Simulation summary

| Compound | Space group | Case | Method | Remark | Result |
|---|---|---|---|---|---|
| Cu(111) carrying one adatom | - | added Cu atom (originally bonded to 3 Cu) carrying 1 I, 1.37 nm² supercell | r2SCAN+rVV10 | - | atoms-in-molecules (AIM) Bader charge of Cu 0.16 e; displacement of the Cu atom away from the surface -0.01 angstrom; minimum bond length of the Cu atom to the surface 2.34 angstrom; number of bonds still linking the Cu atom to the surface 3 |
| magnesium aluminate spinel | - | Cu_Al | r²SCAN | - | Bader charge on Cu for defect charge state q = +2 1.54 e; Bader charge on Cu for defect charge state q = +1 1.50 e; Bader charge on Cu for defect charge state q = 0 1.45 e; Bader charge on Cu for defect charge state q = -1 1.19 e; Bader charge on Cu for defect charge state q = -2 0.67 e |
| orthorhombic GeAsSe | Pnna | Cu_i | r2SCAN+rVV10 | - | Bader charge on Cu for defect charge state q = +1 0.44 e; Bader charge on Cu for defect charge state q = -1 0.42 e |
| 2H-molybdenum disulfide | - | Cu_i | r2SCAN+rVV10 | - | Bader charge on Cu for defect charge state q = +1 0.59 e |
| tellurobismuthite (bismuth telluride) | - | Cu_Bi | r2SCAN+rVV10 | - | Bader charge on Cu for defect charge state q = -2 0.21 e |
| tetragonal PbTiO3 | P4mm | interstitial Cu | r²SCAN | - | Bader charge on Cu for defect charge state q = +3 1.19 e; Bader charge on Cu for defect charge state q = +2 1.03 e; Bader charge on Cu for defect charge state q = +1 0.66 e |
| CuCl2 (001) surface | - | top Cu atom (originally bonded to 4 Cl) carrying 1 CO, 1.67 nm² supercell | r2SCAN+rVV10 | a lower magnetic state may exist; an electron also moves, which the equation doesn't show; its electronic state is in doubt | atoms-in-molecules (AIM) Bader charge of Cu 0.82 e; Q_Bader(ligands, total) -0.03 e; displacement of the Cu atom away from the surface 2.17 angstrom; minimum bond length of the Cu atom to the surface 2.27 angstrom; number of bonds still linking the Cu atom to the surface 3 |
| B-tantalum pentoxide | - | Cu_Ta | r²SCAN | - | Bader charge on Cu for defect charge state q = +3 1.45 e; Bader charge on Cu for defect charge state q = +1 1.36 e; Bader charge on Cu for defect charge state q = -2 1.56 e; Bader charge on Cu for defect charge state q = -3 1.34 e; Bader charge on Cu for defect charge state q = -4 1.00 e |
| monoclinic boron carbide | Cm | Cu_i | r²SCAN | - | Bader charge on Cu for defect charge state q = +1 0.49 e; Bader charge on Cu for defect charge state q = -1 0.54 e |
| 2H-tungsten disulfide | - | Cu_i | r2SCAN+rVV10 | - | Bader charge on Cu for defect charge state q = +1 0.58 e |
| B-niobium pentoxide | C2/c | Cu_i | r²SCAN | - | Bader charge on Cu for defect charge state q = +5 1.57 e; Bader charge on Cu for defect charge state q = +4 1.51 e; Bader charge on Cu for defect charge state q = +3 1.47 e; Bader charge on Cu for defect charge state q = +2 1.24 e; Bader charge on Cu for defect charge state q = +1 0.87 e |
| gallium phosphide | - | Cu_Ga | r²SCAN | - | Bader charge on Cu for defect charge state q = -1 0.32 e; Bader charge on Cu for defect charge state q = -2 0.26 e |
| wurtzite beryllium oxide | P63mc | Cu_i | r²SCAN | may be far off, from a poor partition | Bader charge on Cu for defect charge state q = +3 1.35 e; Bader charge on Cu for defect charge state q = +2 1.10 e; Bader charge on Cu for defect charge state q = +1 0.56 e; Bader charge on Cu for defect charge state q = -1 0.07 e |
| monoclinic As2Se3 | P21/c | interstitial Cu | r2SCAN+rVV10 | - | Bader charge on Cu for defect charge state q = +1 0.41 e; Bader charge on Cu for defect charge state q = -1 0.33 e |
| alpha-antimony telluride | - | Cu_Sb | r2SCAN+rVV10 | - | Bader charge on Cu for defect charge state q = -2 0.20 e |
| monoclinic YAl3N4 (yttrium aluminum nitride) | Cm | Cu_Y, ordered alloy | r²SCAN | this charge state isn't settled | Bader charge on Cu for defect charge state q = +2 0.59 e |